Computed values

According to r²SCAN on r²SCAN+rVV10 geometries, a surface Ni atom (bonded to 4 Si, and to 2 C of the adsorbate; 0.1 Å above the adsorbate-free surface's top heavy atom) beside intact adsorbed CoCp2 on pristine NiSi(010) in the Pnma setting with b as the smallest lattice parameter (surface coverage 0.89 nm⁻²) (remark: the thin slab distorts; the surface is metastable, as it has a lower form; partly dissociated, with a bond stretched by over 18%; a bond of the surface opens) has a ground-state Bader charge of Ni of -0.37 e and a Bader atomic charge q(Ni) in the core-hole final state, hole charge counted of 0.00 e. At the r2SCAN level, an extra Ni atom in amorphous Y2O3 (charge +1, mean over cells' lowest sites) (remark: a learned potential made the glass) shows a Bader charge on the Ni atom of 0.56 e and a total spin moment M_tot of 1 Bohr magnetons. At the r2SCAN level, Ni migration by the vacancy mechanism in OsAl in Pm-3m (on Al's site, paired with a vacancy of Al) shows a Bader charge on Ni at the saddle point of 0.14 e, a local magnetic moment on Ni in the transition state of 0 Bohr magnetons, a relaxation volume at the saddle point of -1.5 Å³, a closest Ni-Os contact in the saddle-point configuration of 2.52 Å and a closest Ni-Al contact in the saddle-point configuration of 2.98 Å. At the r2SCAN level, an extra Ni atom in amorphous WO3 (charge +2, mean over cells' lowest sites) (remark: a learned potential made the glass) shows a Bader charge on the Ni atom of 1.44 e and a total spin moment M_tot of 2 Bohr magnetons. At the r2SCAN level, Ni diffusion via vacancies in cubic niobium monocarbide (NbC) in Fm-3m (replacing carbon, with a carbon-site vacancy as its partner) shows a Bader charge on Ni at the saddle point of -0.89 e, a local magnetic moment on Ni in the transition state of 0 Bohr magnetons, a relaxation volume at the saddle point of 11.5 Å³, a closest Ni-C contact in the saddle-point configuration of 1.98 Å and a closest Ni-Nb contact in the saddle-point configuration of 2.34 Å. At the r2SCAN level, an extra Ni atom in amorphous Ta2O5 (charge +1, mean over cells' lowest sites) (remark: a learned potential made the glass) shows a Bader charge on the Ni atom of 0.87 e and a total spin moment M_tot of 1 Bohr magnetons.